Calculated properties

compound, system, functional, shortest bond length from Ni to ammonia [Å], longest bond length from Ni to ammonia [Å], shortest bond length from Ni to water [Å], longest bond length from Ni to water [Å]
aqueous species Ni(NH3)2(H2O)4³⁺, "octahedral coordination, spin doublet", B3LYP-D4/C-PCM with no outer waters, 1.908, 1.914, 1.950, 2.125